Calculated properties

At the transition-state theory on rev-vdW-DF2//r²SCAN+rVV10 level, the reaction O-H* + HfCl4 → O-HfCl3* + HCl at a full inhibitor layer of dichlorodimethylsilane (bound by SiMe2Cl2 + H* → SiC2H6Cl* + HCl; 3.3 per nm²), less one molecule per cell, on amorphous HfO₂ film surface with an areal OH density of 6.7/nm² (A = 1.19 nm², P = 10 Pa) (remark: not checked against measurements; one patch of a glass that a learned potential made; with estimated vibrations) shows a log10 of the net rate per site in s⁻¹, ignoring competing reactions (150 °C) of -2.2, a log10 of the net rate per site in s⁻¹, ignoring competing reactions (250 °C) of -2.0 and a log10 of the net rate per site in s⁻¹, ignoring competing reactions (350 °C) of -1.8.